Computed values

1. Ru(10-11): cyclo[CCHCHCHCHCH]* → cyclo[CCCHCHCHCH]* + H*: optB88-vdW//rev-vdW-DF2 (remark: not checked against measurements) ΔrE for separately adsorbed species -0.19 eV
2. surface step N2H4* + O* → NH2NH* + OH* on an Mo(110) slab carrying 6.2 preadsorbed O atoms per nm², 1.12 nm² surface supercell: RPBE//rev-vdW-DF2 (remark: not checked against measurements) ΔrE for separately adsorbed species -0.48 eV